First-principles data

crystal  method  remark  result
Ge adatom on a freestanding 2H-WS2 monolayer  HSE06  -  q at E_F = E_VBM + E_g/2 0.00 e; q_max (stable charge states) 1 e; minimum stable defect charge q_min 0.00 e
In adatom on free-standing monolayer h-BN  HSE06  a further charge may be stable; a charge is only barely stable  q at E_F = E_VBM + E_g/2 0.00 e; q_max (stable charge states) 1 e; minimum stable defect charge q_min -1 e
Fe_i (intralayer) in free-standing monolayer 2H-WSe2  r2SCAN+rVV10  -  q at E_F = E_VBM + E_g/2 0.00 e